First-principles data

r²SCAN+rVV10 gives cubic Ir₂P (111) with an orthorhombic Pd₃Te₂ (110) overlayer a W_sep of 2.51 J/m², a shortest nearest-neighbor distance across the interface of 2.43 Å and a work function difference (Pd₃Te₂ minus Ir₂P) of -0.108 eV.
r²SCAN+rVV10 gives a bilayer with HfSeS on top of ZrSe₂ an interlayer binding energy of 13.6 meV/Å², a d_interlayer of 3.37 Å and an interface dipole of -0.0309 eV.
r²SCAN predicts that cubic Eu₃InO [Pm3̄m] has a ΔHf of -1.52 eV atom⁻¹.
r²SCAN+rVV10 predicts that cubic K₂O (110) with a tetragonal CuInSe₂ (101) overlayer has a W_sep of 1.08 J/m², a shortest nearest-neighbor distance across the interface of 1.76 Å and an interface dipole of 2.14 eV.
r²SCAN+rVV10 predicts that orthorhombic Si₂N₂O (010) with a tetragonal TiAl (101) overlayer, lattice match 2 (remark: this method failed a lab check: work of separation) has a W_sep of 2.65 J/m².
r²SCAN+rVV10 predicts that rhombohedral Al₆Ge₅ (112̄0) with a cubic Pd (100) overlayer (remark: this method failed a lab check: work of separation) has a W_sep of 4.68 J/m².
r²SCAN+rVV10 with HSE06 band edges predicts that an orthorhombic WP₂ (010)/trigonal BaMg₂P₂ (101̄1) Schottky contact, lattice match 2 (remark: this method failed a lab check: a barrier's change between two metals on one substrate) has an n-type Schottky barrier height of 1.17 eV and a p-type Schottky barrier height of 0.591 eV.
r²SCAN+rVV10 predicts that tetragonal Hf₃Si₂ (100) with a cubic FeNi₃ (100) overlayer has a W_sep of 4.55 J/m², a shortest nearest-neighbor distance across the interface of 2.27 Å and a work function difference (FeNi₃ minus Hf₃Si₂) of 0.575 eV.
r²SCAN+rVV10 predicts that cubic BN (100) with a trigonal CaMg₂As₂ (0001) overlayer has a W_sep of 2.21 J/m², a shortest nearest-neighbor distance across the interface of 1.99 Å and an interface dipole of -1.72 eV.
r²SCAN+rVV10 gives cubic Ca₃SnO (110) with a hexagonal TaSi₂ (101̄0) overlayer, lattice match 2 (remark: this method failed a lab check: work of separation) a W_sep of 1.64 J/m².
r²SCAN+rVV10 with HSE06 band edges predicts that a bilayer with MgI₂ on top of PdS₂ (remark: this method failed a lab check: barrier for holes) has a VBO (PdS₂ relative to MgI₂) of 0.572 eV.
r²SCAN+rVV10 with HSE06 band edges predicts that R-3m RbLuO2(10-14) on R-3m BaGeF6(10-10) has a VBO (RbLuO₂ relative to BaGeF₆) of 5.55 eV and a CBO (RbLuO₂ relative to BaGeF₆) of 2.16 eV.
r²SCAN+rVV10 gives monoclinic Ga₂O₃ (100) with an orthorhombic FeAs₂ (101) overlayer, lattice match 2 a W_sep of 0.615 J/m², a shortest nearest-neighbor distance across the interface of 2.48 Å and an interface dipole of 0.263 eV.
r²SCAN+rVV10 with HSE06 band edges gives orthorhombic InSbS₃ (001) on cubic AlP (100) a VBO (InSbS₃ relative to AlP) of -0.0516 eV and a CBO (InSbS₃ relative to AlP) of -0.165 eV.
r²SCAN+rVV10 with HSE06 band edges predicts that TiN (001) in contact with Al₂O₃ (0001) (corundum structure) has an n-type Schottky barrier height of 3.03 eV.
r²SCAN+rVV10 gives P63/mmc Ta3AlC2(0001) on I4/mmm MoSi2(001) a W_sep of 4.71 J/m², a shortest nearest-neighbor distance across the interface of 2.41 Å and a work function difference (Ta₃AlC₂ minus MoSi₂) of 0.486 eV.